Calculated properties

amorphous GeSe2, reaction Se-Se + H2 → Se-H + H-Se of one molecule with one Se-Se bond, at one 2.34 Å bond picked as typical, with the attacked Se bonded to 1 Se and 1 Ge, and the leaving Se to 1 Se and 1 Ge at an angle of 102° to the bond, with the molecule beside it, before it reacts | r²SCAN+rVV10 (remark: a learned potential made the glass) | distance from the attacked Se to the leaving Se 2.35 Å | distance from the attacked Se to the molecule's attacking H 2.77 Å | distance from the molecule's attacking H to the transferred H 0.75 Å | distance from the leaving Se to the transferred H 3.45 Å